Calculated properties

Ir3RhP8 (P1) | LC-ωPBE (remark: doubtful: it includes the strain energy of another functional's geometry) | energy of mixing ΔE_mix (reference states: RhP2 and IrP2, both in space group P21/c) -0.174 meV/atom